DFT results

DD-PBE0 on HSE06 geometries run on ordered Hf0.5Zr0.5O2 in No. 7, Sc–vacancy defect pair (Sc_Hf–V_O), polar orthorhombic phase, Hf and Zr in alternate (001) planes, charge +2, spin 1/2, on the O site with 2 Hf and 1 Zr at a mean 2.11 Å, about C1 symmetry, nucleus: Zr with 7 O at 2.09 to 2.22 Å, 2.17 Å from the atom with the most spin (remark: the isotropic part lacks core polarization) finished: ⁹¹Zr anisotropic hyperfine coupling constant b (A∥ = a + 2b) = 0.51 MHz